Simulation summary

When ordered W0.4Mo0.6 [Fmmm, No. 69] is calculated with EAM (force field), the lowest optical phonon at the zone centre (negative if imaginary) is 85.65 cm⁻¹. We ran SevenNet-0 (machine-learned potential) on In4GaAs2P3 [I-4m2] and found that its lowest optical phonon at the zone centre (negative if imaginary) is 46.25 cm⁻¹. We ran PBE+D3(BJ) on ordered Ba0.5Ca0.5O [R-3m, No. 166] and found that its lowest optical phonon at the zone centre (negative if imaginary) is -179.7 cm⁻¹. We ran GFN1-xTB (tight binding) on WMoS2Se2 [P-6m2, No. 187] (+3.6% biaxial strain in the (0001) plane) and found that its lowest optical phonon at the zone centre (negative if imaginary) is 20.77 cm⁻¹. We ran PET-OMat-S (machine-learned potential) on Ni2Si [Fm-3m, No. 225] and found that its lowest optical phonon at the zone centre (negative if imaginary) is 243.3 cm⁻¹. When lonsdaleite Ge is calculated with GFN1-xTB (tight binding), the lowest optical phonon at the zone centre (negative if imaginary) is 49.39 cm⁻¹. We ran GFN1-xTB (tight binding) on SnSi3 [Fmm2] (+1% uniaxial strain along [001]) and found that its lowest optical phonon at the zone centre (negative if imaginary) is 75.86 cm⁻¹. We ran PBEsol on MgSiAs2 [Pna21, No. 33] and found that its lowest optical phonon at the zone centre (negative if imaginary) is 56.14 cm⁻¹, its mean electronic relative permittivity is 10.18 and its long-wavelength refractive index (mean over directions) is 3.190. When CrB-type YbSi [Cmcm] is calculated with PBEsol, the lowest optical phonon at the zone centre (negative if imaginary) is 92.88 cm⁻¹. We ran PET-OMat-S (machine-learned potential) on SrCaMn2O5 [Pmmm] and found that its lowest optical phonon at the zone centre (negative if imaginary) is -133.1 cm⁻¹. When HfZr2SnO8 [Pmm2, No. 25] is calculated with PET-OMat-S (machine-learned potential), the lowest optical phonon at the zone centre (negative if imaginary) is -65.34 cm⁻¹. When RbNaBeF4 [P63, No. 173] is calculated with SevenNet-0 (machine-learned potential), the lowest optical phonon at the zone centre (negative if imaginary) is 42.96 cm⁻¹. When LaLuIn2O6 [R32, No. 155] (on the lattice of LaBiIn2O6) is calculated with MACE-MPA-0 (machine-learned potential), the lowest optical phonon at the zone centre (negative if imaginary) is -169.7 cm⁻¹. We ran PET-OMAD-S (machine-learned potential) on In2CH2 [I-4m2, No. 119] and found that its lowest optical phonon at the zone centre (negative if imaginary) is -294.6 cm⁻¹. When CdI2-type HfSe2 (at 2 GPa) is calculated with PBE+D3(BJ), the lowest optical phonon at the zone centre (negative if imaginary) is 105.2 cm⁻¹. When ordered Ge0.25Si0.75 [P-4m2, No. 115] (+3% biaxial strain in the (100) plane) is calculated with Tersoff (force field), the lowest optical phonon at the zone centre (negative if imaginary) is 208.0 cm⁻¹. When In2GaAs3 [I-4m2, No. 119] is calculated with PBEsol, the lowest optical phonon at the zone centre (negative if imaginary) is 49.33 cm⁻¹. Experiment gives Ba0.5Sr0.5TiO3 (alloy, Pm-3m) an electronic permittivity of 5.37 (298 K, square of refractive index, film deposited at 0% OMR, refractive index squared) and a refractive index of 2.37 (film, at 600 nm, 298 K). When BaSrTi2O6 [Cm, No. 8] (+1.5% biaxial strain in the (001) plane) is calculated with PBEsol, the lowest optical phonon at the zone centre (negative if imaginary) is 91.20 cm⁻¹, the mean electronic relative permittivity is 5.939 and the long-wavelength refractive index (mean over directions) is 2.437. We ran PET-OMAD-S (machine-learned potential) on ordered Ga0.5In0.5N [P3m1, No. 156] and found that its lowest optical phonon at the zone centre (negative if imaginary) is 64.53 cm⁻¹. We ran PBE on KBiTe2 [R-3m, No. 166] (+1.6% biaxial strain in the (0001) plane, other dimensions held) and found that its lowest optical phonon at the zone centre (negative if imaginary) is 56.11 cm⁻¹. We ran PET-MAD-S 1.6 (machine-learned potential) on InGa4Al3Sb8 [R3m, No. 160] and found that its lowest optical phonon at the zone centre (negative if imaginary) is 22.09 cm⁻¹. When 1T-TiSe2 (+1% biaxial strain in the (0001) plane) is calculated with r2SCAN+D3(BJ), the lowest optical phonon at the zone centre (negative if imaginary) is 140.9 cm⁻¹. We ran PBEsol on Cs2NaNiF6 [Fm-3m] and found that its lowest optical phonon at the zone centre (negative if imaginary) is -212.3 cm⁻¹. When AlB2-type TaB2 is calculated with MACE-MPA-0 (machine-learned potential), the lowest optical phonon at the zone centre (negative if imaginary) is 386.8 cm⁻¹.